compound & space group & system & functional & remark & result \\
\hline
hexagonal AlN$_{2}$SiZr$_{4}$ & P-6m2, hexagonal & - & r²SCAN+rVV10 & - & electronic DOS in a window of about ±0.2 eV centered on the Fermi energy 0.374 states/eV per atom \\
tetragonal NiTiZr & I4mm, tetragonal & - & r²SCAN+rVV10 & - & electronic DOS in a window of about ±0.2 eV centered on the Fermi energy 1.104 states/eV per atom; Fermi velocity averaged over the Fermi surface 2.426 10⁵ m/s; free-carrier plasma energy averaged over all directions 3.928 eV; ħω_p,ab 4.095 eV; ħω_p,c 3.569 eV; directionally averaged resistivity–mean free path product 10.80 10⁻¹⁶ Ω m² \\
Hf2Zr3In & P4/mmm & - & rSCAN & - & electronic DOS in a window of about ±0.2 eV centered on the Fermi energy 1.156 states/eV per atom \\
monoclinic GeSi$_{3}$W$_{4}$ & C2/m, monoclinic & using the Ti$_{4}$Si$_{3}$Ge cell parameters & DFT-PBEsol & doubtful: a control may not isolate what it is meant to, or may not be quite as described & electronic DOS in a window of about ±0.2 eV centered on the Fermi energy 0.721 states/eV per atom \\
monoclinic Si$_{4}$TaZr & Cm, monoclinic & - & DFT-PBEsol & - & electronic DOS in a window of about ±0.2 eV centered on the Fermi energy 0.413 states/eV per atom; free-carrier plasma energy averaged over all directions 3.637 eV; directionally averaged resistivity–mean free path product 19.04 10⁻¹⁶ Ω m² \\
tetragonal Ag$_{2}$CuNi & P4/mmm, tetragonal & - & DFT (LDA) & - & electronic DOS in a window of about ±0.2 eV centered on the Fermi energy 0.564 states/eV per atom; Fermi velocity averaged over the Fermi surface 5.201 10⁵ m/s \\
tetragonal Al$_{5}$TaTi$_{4}$ & P4/mmm, tetragonal & - & HISS+SOC & - & electronic DOS in a window of about ±0.2 eV centered on the Fermi energy 0.492 states/eV per atom \\
Zr4CoCu & Cmmm & - & DFT-PBEsol & - & electronic DOS in a window of about ±0.2 eV centered on the Fermi energy 0.729 states/eV per atom \\
trigonal AlHfN$_{4}$W$_{2}$ & P3m1, trigonal & - & DFT (LDA) & - & electronic DOS in a window of about ±0.2 eV centered on the Fermi energy 0.506 states/eV per atom \\
tetragonal CaIn$_{2}$La$_{4}$N$_{2}$Sr & I4/mmm, tetragonal & +3.6% strain along [110], no Poisson relaxation & DFT-r2SCAN & - & electronic DOS in a window of about ±0.2 eV centered on the Fermi energy 0.368 states/eV per atom; energy relative to the unstrained structure 11.99 meV/atom; uniaxial tensile stress (negative in compression) 3.798 GPa \\
CuAuSn & I4/mmm & +0.5% biaxial strain in the (001) plane & DFT (LDA) & - & electronic DOS in a window of about ±0.2 eV centered on the Fermi energy 0.304 states/eV per atom \\
cubic PtRh$_{3}$ & Pm-3m, cubic & - & TM & - & electronic DOS in a window of about ±0.2 eV centered on the Fermi energy 1.569 states/eV per atom; Fermi velocity averaged over the Fermi surface 4.127 10⁵ m/s; relative energy vs. the I4/mmm polymorph 4.29 meV/atom \\